Computed values

Compound, Space group, Method, Result
TiZnGa, No. 187, optPBE-vdW, "density of states within about 0.2 eV of the Fermi level 0.464 states/eV per atom; mean Fermi velocity 3.308 10⁵ m/s; Drude plasma energy (mean over directions) 3.117 eV; Drude plasma energy (in the basal plane) 1.957 eV; Drude plasma energy (along c) 4.636 eV; resistivity times mean free path, ρλ (mean over directions) 19.71 10⁻¹⁶ Ω m²"
MgSc2Zn, No. 225, TPSS, volume 20.2 Å³/atom